Formula	Symmetry	Case	Theory	Remark	Substitutional energy [eV]
ordered Sb₂S₁.₅Te₁.₅	P1	bismuth incorporated on the tellurium sublattice (Bi_Te) (site 3 of 3), 1 in 9	PET-OMat-S (machine-learned potential)	doubtful: it includes the strain energy of another functional's geometry	0.5